DFT results

Formula; Space group; Case; Method; Largest shift of a host atom [Å]
Cu4Mg8Ca; C2/m; H_{i}[0] defect, periodic cell with 26 atoms; r²SCAN; 0.082
Mg2BaAs2O8; R-3; Xe_{i}[0] defect, periodic cell with 52 atoms; r²SCAN; 1.765
CsRbLi4Sb2; Pmm2; neutral Rb interstitial, 32-atom cell; r²SCAN; 1.631
NbTaIn2N4; P-6m2; C_{i}[0] defect, periodic cell with 32 atoms; r²SCAN; 0.703